DFT (r2SCAN) run on Mo₂Nb₆Ta (space group C2/m, monoclinic) finished: volume = 17.4 Å³/atom